DFT results

Within r²SCAN shifted to the HSE06 gap, Na$_{2}$UN$_{3}$ (C2/m, monoclinic) is found to have a refractive index in the long-wavelength limit of 2.96, an electronic part of the relative permittivity (ε$_{el}$) of 8.73, an optical constant n at 589 nm of 2.22, a long-wavelength Δn of 1.214, an optical anisotropy Δn (589 nm) of 2.421 and an energy at which direct absorption first reaches 1 per micrometre of 1.08 eV.

Within r²SCAN+U shifted to the HSE06 gap, Sr$_{5}$MnFe$_{4}$O$_{10}$ (Fmmm, orthorhombic) is found to have a refractive index in the long-wavelength limit of 2.24, an electronic part of the relative permittivity (ε$_{el}$) of 5.01, an optical constant n at 589 nm of 2.22, a long-wavelength Δn of 0.299, an optical anisotropy Δn (589 nm) of 0.246 and an energy at which direct absorption first reaches 1 per micrometre of 1.66 eV.

AgIn2Po3I (Cm) was studied in r²SCAN+rVV10 shifted to the HSE06 gap, where its refractive index in the long-wavelength limit equals 3.12, its electronic part of the relative permittivity (ε$_{el}$) equals 9.76, its optical constant n at 589 nm equals 3.55, its long-wavelength Δn equals 0.084, its optical anisotropy Δn (589 nm) equals 0.359 and its energy at which direct absorption first reaches 1 per micrometre equals 0.79 eV.

Within r²SCAN shifted to the HSE06 gap + spin-orbit coupling, BaBiSe$_{3}$ (C2/m, monoclinic) is found to have a refractive index in the long-wavelength limit of 3.43, an electronic part of the relative permittivity (ε$_{el}$) of 11.8, an optical constant n at 589 nm of 3.23, a long-wavelength Δn of 0.957, an optical anisotropy Δn (589 nm) of 1.907 and an energy at which direct absorption first reaches 1 per micrometre of 1.12 eV.

LiCr2TiO6 (P1) was studied in r²SCAN+U shifted to the HSE06 gap, where its refractive index in the long-wavelength limit equals 2.50, its electronic part of the relative permittivity (ε$_{el}$) equals 6.24, its optical constant n at 589 nm equals 3.76, its long-wavelength Δn equals 0.475, its optical anisotropy Δn (589 nm) equals 2.373 and its energy at which direct absorption first reaches 1 per micrometre equals 2.07 eV.

Within r²SCAN+U shifted to the HSE06 gap, Na3Y3MoO8 (C2/m) is found to have a refractive index in the long-wavelength limit of 1.91, an electronic part of the relative permittivity (ε$_{el}$) of 3.63, an optical constant n at 589 nm of 1.96, a long-wavelength Δn of 0.164, an optical anisotropy Δn (589 nm) of 0.183 and an energy at which direct absorption first reaches 1 per micrometre of 3.67 eV.

MgSn$_{2}$Se$_{4}$ (C2, monoclinic) was studied in r²SCAN+rVV10 shifted to the HSE06 gap, where its refractive index in the long-wavelength limit equals 2.91, its electronic part of the relative permittivity (ε$_{el}$) equals 8.46, its optical constant n at 589 nm equals 3.47, its long-wavelength Δn equals 0.138, its optical anisotropy Δn (589 nm) equals 0.435 and its energy at which direct absorption first reaches 1 per micrometre equals 1.54 eV.

Within r²SCAN shifted to the HSE06 gap, Ba2Mg(BO3)2 (R-3m) is found to have a refractive index in the long-wavelength limit of 1.78, an electronic part of the relative permittivity (ε$_{el}$) of 3.18, an optical constant n at 589 nm of 1.80, a long-wavelength Δn of 0.083, an optical anisotropy Δn (589 nm) of 0.088 and a reciprocal dispersive power of 60.

Mg3Nb2O8 (C2/m) was studied in r²SCAN shifted to the HSE06 gap, where its refractive index in the long-wavelength limit equals 1.91, its electronic part of the relative permittivity (ε$_{el}$) equals 3.65, its optical constant n at 589 nm equals 1.94, its long-wavelength Δn equals 0.044, its optical anisotropy Δn (589 nm) equals 0.046 and its reciprocal dispersive power equals 41.

K$_{2}$BaP$_{2}$O$_{7}$ (R32, rhombohedral) was studied in r²SCAN shifted to the HSE06 gap, where its refractive index in the long-wavelength limit equals 1.54, its electronic part of the relative permittivity (ε$_{el}$) equals 2.37, its optical constant n at 589 nm equals 1.55, its long-wavelength Δn equals 0.010, its optical anisotropy Δn (589 nm) equals 0.010 and its reciprocal dispersive power equals 73.

CaMg$_{2}$OsH$_{8}$ (P$\bar{3}$m1, trigonal) was studied in r²SCAN shifted to the HSE06 gap, where its refractive index in the long-wavelength limit equals 2.07, its electronic part of the relative permittivity (ε$_{el}$) equals 4.28, its optical constant n at 589 nm equals 2.13, its long-wavelength Δn equals 0.022, its optical anisotropy Δn (589 nm) equals 0.025 and its reciprocal dispersive power equals 26.

Within r²SCAN shifted to the HSE06 gap, RaEu$_{2}$F$_{8}$ (C2/m, monoclinic) is found to have a refractive index in the long-wavelength limit of 1.53, an electronic part of the relative permittivity (ε$_{el}$) of 2.33, an optical constant n at 589 nm of 1.53, a long-wavelength Δn of 0.018, an optical anisotropy Δn (589 nm) of 0.018 and a reciprocal dispersive power of 110.